DFT results

According to DFT (r2SCAN), AgBO2 (silver metaborate) (C2/m, #12) has a field gradient Vzz (Ag) of -14.1 ×10²¹ V/m², a field gradient's asymmetry (Ag) of 0.91, a field gradient Vzz (B) of 0.085 ×10²¹ V/m², a field gradient's asymmetry (B) of 0.36, a quadrupole coupling size (B) of 0.083 MHz and a highest NQR line (B) of 0.043 MHz.

According to DFT (r2SCAN), Sr4CaMg3 (Pmmm, #47) has a field gradient Vzz (Ca) of 1.21 ×10²¹ V/m², a field gradient's asymmetry (Ca) of 0.74, a quadrupole coupling size (Ca) of 1.19 MHz and a highest NQR line (Ca) of 0.240 MHz.

According to r2SCAN+rVV10, NbBr3F6 (P-1, #2) has a field gradient Vzz (Nb) of -3.81 ×10²¹ V/m², a field gradient's asymmetry (Nb) of 0.68, a quadrupole coupling size (Nb) of 29.5 MHz and a highest NQR line (Nb) of 4.73 MHz.

According to r2SCAN+U, MnInF6 (P-1) has a field gradient Vzz (Mn) of -9.14 ×10²¹ V/m², a field gradient's asymmetry (Mn) of 0.05, a quadrupole coupling size (Mn) of 72.9 MHz, a highest NQR line (Mn) of 21.9 MHz, a field gradient Vzz (In) of -11.1 ×10²¹ V/m² and a field gradient's asymmetry (In) of 0.08.